Computed values

* theta-Al2O3 [C2/m], vacancy of O next to interstitial H, charge 0, spin 1/2, on the O site with 3 Al at a mean 1.79 Å, about Cs symmetry, nucleus: Al with 1 H at 1.72 Å and 5 O at 1.85 to 2.01 Å, 3.37 Å from the atom with the most spin: DD-PBE0 on HSE06 geometries (remark: this charge is never the stable one) net spin on the atom (in its Voronoi cell) 0.056 electrons
* m-hafnium oxide, Ca incorporated on the Hf sublattice adjacent to N incorporated on the O sublattice, charge +1, spin 1, on the O site with 3 Hf at a mean 2.08 Å, about C1 symmetry, nucleus: Hf with 7 O at 2.03 to 2.36 Å, 3.13 Å from the atom with the most spin: DD-PBE0 on HSE06 geometries net spin on the atom (in its Voronoi cell) 0.014 electrons
* zinc-blende GaP [F-43m], As on Ga's site, charge -1, spin 1/2, about C3v symmetry, nucleus: P with 3 Ga at 2.33 to 2.35 Å and 1 As at 2.42 Å, 2.42 Å from the atom with the most spin, mean of 3 alike: HSE06 net spin on the atom (in its Voronoi cell) 0.129 electrons, net s spin on the atom (in its PAW sphere) 0.006 electrons, net p spin on the atom (in its PAW sphere) 0.063 electrons, net d spin on the atom (in its PAW sphere) 0.002 electrons
* germanium, substitutional Sb atom adjacent to a monovacancy, at the measured lattice, charge 0, spin 1/2, about Cs symmetry, nucleus: Ge with 4 Ge at 2.45 to 2.46 Å, 4.09 Å from the atom with the most spin, mean of 2 alike: PBEsol on HSE06 geometries (remark: another electronic state than HSE06's) net spin on the atom (in its Voronoi cell) 0.004 electrons
* α-quartz silica, Sn incorporated on the Si sublattice adjacent to Sn incorporated on the Si sublattice, charge -1, spin 1/2, about C1 symmetry, nucleus: Sn with 4 O at 1.93 to 1.97 Å, part of the defect, 1.97 Å from the atom with the most spin: PBEsol on HSE06 geometries (remark: a lower, rearranged state exists) net spin on the atom (in its Voronoi cell) 0.138 electrons
* diamond cubic Si [Fd-3m], Be on Si's site, charge -1, spin 1/2, about Cs symmetry, nucleus: Si with 4 Si at 2.36 to 2.37 Å, 2.36 Å from the atom with the most spin, mean of 2 alike: DD-PBE0 on HSE06 geometries (remark: probably depends on the cell's size) net spin on the atom (in its Voronoi cell) 0.019 electrons
* hexagonal lanthanum oxide, Zr incorporated on the La sublattice adjacent to a vacant O site, charge -2, spin 3/2, on the O site with 4 La at a mean 2.39 Å, about C3v symmetry, nucleus: La with 7 O at 2.36 to 2.79 Å, 3.7 Å from the atom with the most spin: HSE06 net spin on the atom (in its Voronoi cell) 0.148 electrons, net s spin on the atom (in its PAW sphere) 0.004 electrons, net p spin on the atom (in its PAW sphere) 0.009 electrons, net d spin on the atom (in its PAW sphere) 0.038 electrons, net f spin on the atom (in its PAW sphere) 0.018 electrons
* disilicon dinitride oxide [#36], Ni incorporated on the Si sublattice, charge 0, spin 2, about C1 symmetry, nucleus: Ni with 1 O at 1.77 Å and 3 N at 1.84 to 1.90 Å, part of the defect and with the most spin: HSE06 net spin on the atom (in its Voronoi cell) 2.040 electrons, net s spin on the atom (in its PAW sphere) -0.002 electrons, net p spin on the atom (in its PAW sphere) 0.040 electrons, net d spin on the atom (in its PAW sphere) 1.944 electrons
* C [Fd-3m], Se on C's site, charge +1, spin 1/2, about Cs symmetry, nucleus: Se with 4 C at 1.79 to 1.84 Å, part of the defect and with the most spin: DD-PBE0 on HSE06 geometries net spin on the atom (in its Voronoi cell) 0.252 electrons
* 4H-SiC [P63mc], vanadium (V, which isn't a vacancy) on Si's site next to interstitial H, 4H polytype, charge +1, spin 1/2, on the quasi-cubic site of Si, about C1 symmetry, nucleus: V with 1 H at 1.85 Å, 4 C at 1.89 to 2.19 Å and 3 Si at 2.55 to 2.62 Å, part of the defect and with the most spin: r2SCAN on HSE06 geometries net spin on the atom (in its Voronoi cell) 0.897 electrons
* magnesium oxide, Na incorporated on the Mg sublattice adjacent to Ti incorporated on the Mg sublattice, charge 0, spin 1/2, about Cs symmetry, nucleus: Ti with 6 O at 1.98 to 2.12 Å, part of the defect and with the most spin: PBEsol on HSE06 geometries net spin on the atom (in its Voronoi cell) 0.853 electrons
* β-Si3N4 [P63/m], Hf on Si's site next to interstitial O, charge -1, spin 1/2, about C1 symmetry, nucleus: Hf with 4 N at 1.99 to 2.08 Å and 1 O at 2.04 Å, part of the defect, 2.04 Å from the atom with the most spin: PBEsol on HSE06 geometries (remark: this charge is never the stable one) net spin on the atom (in its Voronoi cell) -0.005 electrons
* hafnon (hafnium silicate), F incorporated on the O sublattice adjacent to a vacant Hf site, charge 0, spin 1/2, about C1 symmetry, nucleus: Si with 4 O at 1.60 to 1.69 Å, 1.69 Å from the atom with the most spin: HSE06 (remark: this charge is never the stable one) net spin on the atom (in its Voronoi cell) -0.005 electrons, net s spin on the atom (in its PAW sphere) -0.004 electrons, net p spin on the atom (in its PAW sphere) -0.009 electrons, net d spin on the atom (in its PAW sphere) 0.002 electrons
* bixbyite In2O3 [Ia-3], Au on In's site, charge +1, spin 1/2, on the In site with 6 O at a mean 2.18 Å, about Ci symmetry, nucleus: In with 6 O at 2.13 to 2.23 Å, 3.87 Å from the atom with the most spin, mean of 2 alike: DD-PBE0 on HSE06 geometries (remark: this charge is never the stable one) net spin on the atom (in its Voronoi cell) 0.002 electrons
* cubic yttrium oxide, Ca incorporated on the Y sublattice adjacent to Hf incorporated on the Y sublattice, charge +1, spin 1/2, on the Y site with 6 O at a mean 2.28 Å and the Y site with 6 O at a mean 2.28 Å, about C1 symmetry, nucleus: Y with 6 O at 2.17 to 2.53 Å, 2.53 Å from the atom with the most spin: HSE06 net spin on the atom (in its Voronoi cell) -0.002 electrons, net s spin on the atom (in its PAW sphere) -0.002 electrons, net p spin on the atom (in its PAW sphere) 0.004 electrons, net d spin on the atom (in its PAW sphere) -0.005 electrons, net f spin on the atom (in its PAW sphere) 0.004 electrons
* gallium nitride, Mn incorporated on the Ga sublattice adjacent to a F interstitial, charge 0, spin 3/2, about Cs symmetry, nucleus: F with 1 Mn at 1.82 Å and 2 Ga at 2.04 Å, part of the defect, 1.82 Å from the atom with the most spin: PBEsol on HSE06 geometries net spin on the atom (in its Voronoi cell) 0.017 electrons
* BN [F-43m], Mg on B's site next to Mg on B's site, charge 0, spin 1, about C2v symmetry, nucleus: B with 4 N at 1.47 to 1.59 Å, 1.47 Å from the atom with the most spin, mean of 2 alike: HSE06 (remark: probably depends on the cell's size) net spin on the atom (in its Voronoi cell) -0.007 electrons, net s spin on the atom (in its PAW sphere) -0.004 electrons, net p spin on the atom (in its PAW sphere) -0.013 electrons
* monoclinic gallium oxide, Au incorporated on the Ga sublattice, charge +1, spin 1/2, on the Ga site with 6 O at a mean 2.00 Å, about C1 symmetry, nucleus: Au with 6 O at 1.99 to 2.25 Å, part of the defect and with the most spin: DD-PBE0 on HSE06 geometries net spin on the atom (in its Voronoi cell) 0.395 electrons
* ordered Hf0.5Zr0.5O2 [#7], W incorporated on the Hf sublattice adjacent to a vacant O site, polar orthorhombic phase, Hf and Zr in alternate (001) planes, charge +1, spin 1/2, on the O site with 2 Hf and 2 Zr at a mean 2.19 Å, about C1 symmetry, nucleus: Hf with 7 O at 2.04 to 2.24 Å, 3.5 Å from the atom with the most spin: HSE06 net spin on the atom (in its Voronoi cell) 0.003 electrons, net d spin on the atom (in its PAW sphere) 0.002 electrons
* monoclinic zirconia [#14], Al incorporated on the Zr sublattice adjacent to Cl incorporated on the O sublattice, charge -1, spin 1/2, on the O site with 3 Zr at a mean 2.09 Å, about C1 symmetry, nucleus: Zr with 7 O at 2.05 to 2.31 Å, 5.65 Å from the atom with the most spin: PBEsol on HSE06 geometries net spin on the atom (in its Voronoi cell) 0.011 electrons
* ZrSiO4 [I41/amd], vacancy of O next to a vacancy of Si, charge -3, spin 1/2, about Cs symmetry, nucleus: Zr with 7 O at 2.14 to 2.30 Å, with the most spin: DD-PBE0 on HSE06 geometries net spin on the atom (in its Voronoi cell) 0.517 electrons
* rutile tin dioxide [#136], Mn incorporated on the Sn sublattice, charge -1, spin 2, about C2h symmetry, nucleus: Sn with 6 O at 2.04 to 2.08 Å, 3.69 Å from the atom with the most spin, mean of 4 alike: HSE06 net spin on the atom (in its Voronoi cell) 0.003 electrons, net s spin on the atom (in its PAW sphere) 0.002 electrons, net p spin on the atom (in its PAW sphere) 0.001 electrons
* zinc-blende Si0.5Ge0.5, Hg incorporated on the Si sublattice, an ordered alloy, charge +1, spin 3/2, about Td symmetry, nucleus: Ge with 3 Si at 2.38 Å and 1 Hg at 2.59 Å, 2.59 Å from the atom with the most spin, mean of 4 alike: HSE06 (remark: the ground state is unsure; probably depends on the cell's size; sensitive to the k-mesh) net spin on the atom (in its Voronoi cell) 0.250 electrons, net s spin on the atom (in its PAW sphere) 0.007 electrons, net p spin on the atom (in its PAW sphere) 0.138 electrons, net d spin on the atom (in its PAW sphere) 0.005 electrons
* aluminum nitride, Ti incorporated on the Al sublattice adjacent to Y incorporated on the Al sublattice, charge 0, spin 1/2, about Cs symmetry, nucleus: Y with 5 N at 2.16 to 2.90 Å, part of the defect, 3.14 Å from the atom with the most spin: HSE06 net spin on the atom (in its Voronoi cell) 0.024 electrons, net p spin on the atom (in its PAW sphere) 0.004 electrons, net d spin on the atom (in its PAW sphere) 0.022 electrons, net f spin on the atom (in its PAW sphere) 0.003 electrons
* zinc-blende GaAs [F-43m], Ta on Ga's site, charge +1, spin 1/2, about D2d symmetry, nucleus: Ga with 4 As at 2.44 to 2.48 Å, 4.05 Å from the atom with the most spin, mean of 8 alike: HSE06 net spin on the atom (in its Voronoi cell) 0.016 electrons, net s spin on the atom (in its PAW sphere) 0.006 electrons, net p spin on the atom (in its PAW sphere) 0.010 electrons